DFT results

4H-SiC, P–Mg complex (PSi–MgSi), 4H polytype, charge +1, spin 1, on the quasi-cubic site of Si and the quasi-cubic site of Si, about C1 symmetry, nucleus: Si with 4 C at 1.85 to 1.89 Å, 3.77 Å from the atom with the most spin by PBEsol on HSE06 geometries -> site spin magnetisation (Voronoi-cell integration) 0.005 electrons
ferroelectric orthorhombic HfO2, Ta–Sr complex (TaHf–SrHf), charge -2, spin 1/2, about C1 symmetry, nucleus: Hf with 7 O at 1.95 to 2.28 Å, 3.96 Å from the atom with the most spin by r2SCAN on HSE06 geometries (remark: the electron may be partly the host's own) -> site spin magnetisation (Voronoi-cell integration) 0.006 electrons
zinc-blende GaP, Ga-site Ru (RuGa), charge -1, spin 1, about C3v symmetry, nucleus: P with 1 Ru at 2.27 Å and 3 Ga at 2.36 to 2.37 Å, 2.27 Å from the atom with the most spin by DD-PBE0 on HSE06 geometries (remark: the ground state is unsure) -> site spin magnetisation (Voronoi-cell integration) 0.031 electrons